Within HISS, a La atom occupying a Hf lattice site in polar orthorhombic hafnium oxide (No. 29) (net spin 3 μB at charge +2 and 2 μB at charge +1) (remark: the same atoms are lower as another defect; the spin is unsure; such values missed their lab check) is found to have a vertical emission energy if radiative (electron capture at charge +2) of 4.69 eV and a vertical photoionization energy (hole release from charge +2) of 2.28 eV.
Within LC-ωPBE-D3(BJ)/SMD//B3LYP-D4, the aqueous-phase reaction SiH3-SiH3 + OH⁻ (Si–Si cleavage, Si cluster model) (6 further explicit waters, etchant at 1 mol/L, associative path) (remark: this method missed its lab check) is found to have a Gibbs energy barrier at 25 °C (largest rise from the reactants or any minimum reached first) of 58.7 kJ/mol and a log10 of the Eyring rate per bond in s⁻¹ (25 °C, 1 mol/L of etchant) of 2.5.
Within r²SCAN+rVV10, the etch step (*Ge)2(*GeH)GeH + NF2(g) → (*Ge)2(*GeH)Ge• + NHF2(g) (NF2• taking H) on Ge(100)-(2×1), with one H on each dimer atom (1.28 nm² cell) is found to have a N-H distance at the transition state (a bond that the reaction forms) of 1.48 Å, a Ge-H distance at the transition state (a bond that the reaction breaks) of 1.67 Å and a lower bound on the transition state's imaginary frequency of 971 cm-1.
Within transition-state theory on r²SCAN+rVV10, one Ne atom in amorphous La2Si2O7 (at one cell's bottleneck, in a ring of 3 La, 1 Si and 4 O atoms, centred 1.3 Å from the nearest atom of the undisturbed glass, closest contact Ne to O 2.42 Å) (remark: not checked against measurements; a learned potential made the glass; bonds of the glass change; uncertain by an order of magnitude or more; a real film may be far more permeable) is found to have a log10 of the permeability in mol/(m s Pa) (that cell's, dilute gas, 25 °C) of -37.2, a log10 of the permeability in mol/(m s Pa) (that cell's, dilute gas, 200 °C) of -28.5, a log10 of the permeability in mol/(m s Pa) (that cell's, dilute gas, 400 °C) of -24.1 and a log10 of the permeability in mol/(m s Pa) (that cell's, dilute gas, 900 °C) of -19.6.
Within r²SCAN + T-matrix, a Li atom occupying a Mg lattice site in B1 magnesium oxide (charge -1) (remark: not checked against measurements; the defect's scattering is probably a little low; a charged defect's resonance can depend on the cell's size) is found to have a lowest resonant phonon-scattering frequency (sharp or broad, from the scattering phase shifts) of 13 THz.
V_Si near the Al2O3/Si(001) interface (4.6 Å into the Si from interface 2, the lower (001) face of Si against Al2O3, at a site bonded to 4 Si, Fermi level at the VBM of Si, against Si) was studied in HISS (remark: one site in one model; not converged with the cell's size; not checked against measurements), where its formation energy (charge -3) equals 8.27 eV.
the addition channel of the gas-phase MoO2Cl2 + HBr reaction leading to MoO(OH)BrCl2 was studied in PW6B95-D3(BJ)//ωB97X-D3(BJ) (remark: not checked against measurements), where its activation enthalpy at 298 K (from separated reactants, singlet path) equals 54.2 kJ/mol.
the reaction Rh(C2H4)2(Cp)* → Rh(C2H4)2* + (Cp)* on Rh(111) precovered with 7.6 CO per nm² (1.57 nm² cell) was studied in harmonic transition-state theory on r²SCAN+rVV10//rev-vdW-DF2 (remark: the same calculation in rev-vdW-DF2 missed its lab check on clean surfaces' barriers; DFT didn't follow the whole path; the slab's lower magnetic state isn't used; may be too fast, as any rise to the separated fragments isn't counted), where its log10 of the forward rate constant in s⁻¹ (200 °C) equals 5.7, its log10 of the forward rate constant in s⁻¹ (300 °C) equals 6.9 and its log10 of the forward rate constant in s⁻¹ (400 °C) equals 7.7.
Within transition-state theory on PBEsol with r²SCAN+rVV10's prefactor, an Os adatom on Ta(110) (remark: the same calculation in r2SCAN+rVV10 missed its lab check on barriers) is found to have a rate per path of hopping in the easiest direction (25 °C) of 0.0068 s⁻¹, a rate per path of hopping in the easiest direction (100 °C) of 5.2 s⁻¹, a rate per path of hopping in the easiest direction (250 °C) of 10000 s⁻¹ and a rate per path of hopping in the easiest direction (400 °C) of 670000 s⁻¹.
Mn migration by the vacancy mechanism in Nb2N (P-31m) (on Nb's site, paired with a vacancy of Nb) was studied in r2SCAN meta-GGA (remark: not checked against measurements; activation energies built on it missed their lab check), where its migration barrier (within the (001) plane) equals 2.99 eV, its upper bound on the migration barrier (in all three dimensions) equals 3.46 eV and its top of the highest hop in which the guest moves (above the lowest guest-vacancy pair) equals 2.02 eV.
The band of the rock of CH3 bonded to C (mixed with the rock of CH3 bonded to N; rock of CH2 bonded to C and N; the higher in wavenumber of 2 such; one mode per cell) at the reacting site after the step Hf(NEtMe)4 → Hf(NEtMe)3* + NEtMe* on clean Si(100)-p(2×2) with buckled dimers (1.2 nm² cell) was studied in r²SCAN+rVV10 (remark: the product may have lower forms), where its share of the named motion in the band equals 24 %.
Within rev-vdW-DF2, Al(MeCp)(CH3)2 adsorbed on Al-terminated D023-ZrAl3(110) (remark: some starts fell apart, so it may be short-lived) is found to have a zero-point energy change on adsorption of 0 eV, a net Bader charge on the adsorbate of -1.16 e, a work function change on adsorption (one adsorbate per 1.47 nm²) of -0.57 eV and a highest harmonic wavenumber of the adsorbate of 3123 cm-1.
a free-standing (001) film of 4 cation layers cut from polar orthorhombic (Pca21) Hf0.5Zr0.5O2 (polar axis c, Hf and Zr in alternate planes, 1×2 cell, with 1 × (O²⁻ added on the positive face and O²⁻ taken off on the negative face) per 53 Å² cell) was studied in one-shot HSE06 on r²SCAN+rVV10 orbitals and geometries (remark: not checked against measurements; it may have no barrier to the lower form; only metastable; the k-mesh can miss a band edge), where its ionisation energy (polarization's positive face) equals 7.81 eV, its electron affinity (polarization's positive face) equals 3.12 eV and its electron affinity (polarization's negative face) equals 3.39 eV.
Within r²SCAN+rVV10, the etch step *RuOCl2 + *Cl → RuOCl3(g) (the Ru is an adatom, and takes Cl from the terrace) on Cl-covered Ru(10-10) (1.1 Cl atoms per nm² on the terrace) (0.92 nm² cell) (remark: not checked against measurements; r2SCAN+rVV10's magnetism here may be an artefact) is found to have an activation barrier of 0.57 eV.
Within r²SCAN ΔSCF, a Zr atom (bonded to 5 O at 2.03 to 2.33 Å and 1 H at 2.11 Å; bonded to the added H; 3.0 Å into the orthorhombic Hf0.5Zr0.5O2 from the electrode's outer plane that the polarization points away from) at interstitial H (1.5 Å into the orthorhombic Hf0.5Zr0.5O2 from the electrode's outer plane that the polarization points away from) in a stack of orthorhombic Hf0.5Zr0.5O2 between W(001) electrodes (remark: atoms' shifts narrowly missed their lab check; one small model of the interface; a final state screened by an electron from the metal, up to 1 eV under the poorly screened one; the oxide's binding energies are probably too high) is found to have a difference of the Zr 3d binding energy from that of gaseous ZrF4 (the solid's counted from the Fermi level, and the gas's from the vacuum level) of -9.64 eV.
The band of the C-C stretch of CH2 bonded to C and Si (mixed with the C-C stretch of CH3 bonded to C; rock of CH3 bonded to C; one mode per cell) at the reacting site after the step O-H* + O-Si(nPr)Cl2* → (O)2Si(nPr)Cl* + HCl (earlier: Si(nPr)Cl3 binds at O-H and loses Cl as HCl) on SiO2 (amorphous, surface OH: 4.1 nm⁻²) (1.5 nm² cell) was studied in r²SCAN+rVV10 (remark: such values missed their lab check in r2SCAN+rVV10; one small patch, and a learned potential made the glass; the product may have lower forms), where its harmonic wavenumber equals 914 cm-1 and its harmonic wavenumber with D in place of H equals 721 cm-1.
Vanadium impurity atoms dissolved in trigonal ditungsten carbide (No. 162) (rich limits set by the pure elements or spontaneous vacancies, ignoring other compounds) was studied in r2SCAN meta-GGA (remark: this method missed its lab check), where its equilibrium activation energy of diffusion by W vacancies, from its most stable site (W-rich) equals 4.00 eV and its equilibrium activation energy of diffusion by W vacancies, from its most stable site (C-rich) equals 3.96 eV.
Within HSE06 on r²SCAN geometries, Be interstitial at the As-core 90° Shockley partial dislocation in cubic gallium arsenide (No. 216) (Burgers vector 1/6⟨112⟩, line along ⟨110⟩, glide plane (111), core structure: glide set, with the double-period reconstruction, one defect per 16.0 Å of line) (remark: the same calculation in r2SCAN missed its lab check in Si; includes the potential of a charged line, which depends on the cell) is found to have a binding energy to the dislocation (positive if they attract, Fermi level at mid-gap, charge -2 at the core and +2 in the bulk) of 1.82 eV.
A C atom (in C6H18N3Sn; bonded to 3 H and N; one of 6 alike) of reacted Sn(NMe2)4 (split into C6H18N3Sn (on Ta) and C2H6N (on Ta)) on bare cubic TaN(100), distorted (coverage 0.65 per nm²) was studied in RPBE ΔSCF on r²SCAN+rVV10 geometries (remark: its lab check passed, but had no case like this; the thin slab distorts; the surface is metastable, as it has a lower form; the slab is probably too thin, so it may be 0.4 eV off; other products may be lower), where its core-level C 1s binding energy (from the Fermi level, calibrated to one measured line) equals 286.16 eV.
Au migration by the vacancy mechanism in RhAl (Pm-3m) (on Rh's site, paired with a vacancy of Rh, rich limits set by the pure elements or spontaneous vacancies, ignoring other compounds) was studied in PBEsol on r²SCAN geometries (remark: the same calculation in r2SCAN missed its lab check; an upper bound; diffusion in real samples may be far faster), where its activation energy of diffusion with equilibrium vacancies (Rh-rich) equals 5.14 eV and its activation energy of diffusion with equilibrium vacancies (Al-rich) equals 3.20 eV.
acid hydrolysis of the Si-C bond of SiF3-CH2NH2 by H3O⁺ in water (cluster model of an as-deposited or plasma-treated low-k film) (3 further explicit waters, etchant at 1 mol/L, an alternative to the lowest path found, associative path) was studied in PBE0-D3(BJ)/SMD//B3LYP-D4 (remark: this method missed its lab check), where its Gibbs energy barrier at 25 °C (largest rise from the reactants or any minimum reached first) equals 131.0 kJ/mol.
Within r²SCAN+rVV10//rev-vdW-DF2, the reaction Ni(Me-amd)2(g) + 4 AlH3(N(CH3)3)(g) → NiAl3(s) + AlH2(Me-amd)(g) + CH3NC(CH3)NCH2(g) + 4 N(CH3)3(g) + 11/2 H2(g) (Me-amd: N,N'-dimethylacetamidinate) (remark: this method missed its lab check, putting depositions too far uphill) is found to have an electronic reaction energy of -1.51 eV, a reaction free energy with each gas at 1 bar (200 °C) of -5.79 eV, a reaction free energy with each gas at 1 bar (300 °C) of -6.59 eV and a reaction free energy with each gas at 1 bar (400 °C) of -7.40 eV.
Within HSE06 hybrid DFT, a Ce atom occupying a B lattice site in c-boron arsenide is found to have a distance from the Ce atom to its nearest neighbour, As (charge 0) of 2.60 Å and a displacement of the Ce atom from the lattice site (charge 0) of 0.95 Å.
A C atom (bonded to H, N and C; one of 2 alike) of intact adsorbed pyridine on bare (110) face of In0.5Ga0.5As (coverage 0.69 per nm²) was studied in r²SCAN on r²SCAN+rVV10 geometries (remark: the alloy is an ordered stand-in), where its Bader charge of C (ground state) equals 0.50 e.